Simulation summary

With ωB97M-V//ωB97X-D3(BJ), we obtain for gaseous AuCl(PH3) (name: chloro(phosphine)gold) (remark: the ion may have a lower form) a H 1s share of the extra electron's orbital in the relaxed anion of 28 %, a Au 6s share of the extra electron's orbital in the relaxed anion of 22 %, a P 3p share of the extra electron's orbital in the relaxed anion of 21 %, a P 3s share of the extra electron's orbital in the relaxed anion of 7 %, a Cl 3p share of the extra electron's orbital in the relaxed anion of 7 % and a share of the extra electron's orbital in the relaxed anion that lies outside the free atoms' occupied shells of 13 %.

With DFT (LDA), we obtain for a bilayer of α-In2Se3-type In2S3 (fourfold side up) on α-In2Se3-type In2S3 (fourfold side down) in AbBcA CaBbC stacking (stacking order: bottom → top, anions: uppercase) (remark: not checked against measurements) a valence band maximum relative to the vacuum above of -5.526 eV and a conduction band minimum relative to the vacuum above of -4.615 eV.

Calculations on wurtzite AlN alloyed with Ca and Si at 8.33% and 8.33% of the cation sites, respectively ((0001) thin film under 0% biaxial strain, one quasirandom Al₄₀Ca₄Si₄N₄₈ supercell, monodomain state) with DFT-PBEsol (remark: not checked against measurements) yield an elastic constant C11 of 331 GPa, an elastic constant C12 of 128 GPa, an elastic constant C13 of 109 GPa, an elastic constant C33 of 307 GPa and an elastic constant C44 of 96 GPa.

With r²SCAN + SOC, we obtain for ScPdGa (space group Pnma) (r2SCAN-relaxed structure, b < a < c) a ballistic conductance per area (across the (111) plane) of 0.585 ×10¹⁵ S/m².